First-principles data

| Formula | Case | Method | Remark | Work-function-corrected W 4f7/2 binding energy shift vs. W with 6 bonded Cl neighbours in WCl6 vapour (Φ of the adsorbate-free surface added) [eV] |
|---|---|---|---|---|
| pristine TiN(100) | W atom (in Cl4W; bonded to 4 Cl, and to N and Ti of the surface) of reacted WCl6 (split into Cl4W (on N and Ti) and 2 × Cl (on Ti)), adsorbed at a surface density of 0.86 × 10¹⁴ per cm² | RPBE ΔSCF on r2SCAN+rVV10 geometries | not checked against measurements; other products may be lower; less sure for a transition metal in a compound | -8.14 |